Within PET-OMAD-S (machine-learned potential), ScSbTe (I4/mmm) is found to have a formation energy of -0.88 eV/atom. Within HSE06, orthorhombic BiAg2O3 (#34) (remark: doubtful: it includes the strain energy of another functional's geometry) is found to have a formation energy of -0.48 eV/atom. Within MACE-MPA-0 (machine-learned potential), monoclinic Pd2Ni4Co6Fe3 (#8) is found to have a formation energy of 0.05 eV/atom. Within vdW-DF3-opt2, hexagonal NaICl2 (#194) (remark: doubtful: it includes the strain energy of another functional's geometry) is found to have a formation energy of -1.20 eV/atom. Within PBEsol, NiAs-type palladium monotelluride is found to have a formation energy of -0.38 eV/atom. Measurements on PdTe (P63/mmc) find a formation enthalpy of -9 kcal/mol (298 K). Within r2SCAN, tetragonal La5Ca (#123) is found to have a formation energy of 0.02 eV/atom. monoclinic Sn2PtLa2 (#12) was studied in r2SCAN, where its formation energy equals -1.05 eV/atom. hexagonal Sn2IrLa6 (#189) was studied in HSE06 (remark: doubtful: it includes the strain energy of another functional's geometry), where its formation energy equals -0.69 eV/atom.